The reaction Hf(OiPr)4 → Hf(OiPr)3* + OiPr* (Hf(OiPr)4 = tetraisopropoxohafnium) on amorphous HfO2 with 6.7×10¹⁴ OH/cm² (2.39 nm² cell) was studied in ωB97M-V//r2SCAN+rVV10 (remark: not checked against measurements; one patch of a glass that a learned potential made; other bonds change too), where its reaction energy (from the separated reactants to the adsorbed products) equals -2.90 eV.
Within transition-state theory on HSE06-D3(BJ)//r2SCAN+rVV10, (cyclopentadienyl)tris(dimethylamido)hafnium adsorbed on (101) face of α-cristobalite (SiO2) bearing 4.9 single silanol groups per square nanometer (1.63 nm² cell) (remark: not checked against measurements) is found to have a Arrhenius activation energy of molecular desorption (250 °C) of 1.08 eV, a log10 of the rate constant of molecular desorption in s⁻¹ (150 °C) of 6.8, a log10 of the rate constant of molecular desorption in s⁻¹ (250 °C) of 9.3, a log10 of the rate constant of molecular desorption in s⁻¹ (350 °C) of 10.9 and a log10 of the rate constant of molecular desorption in s⁻¹ (450 °C) of 12.1.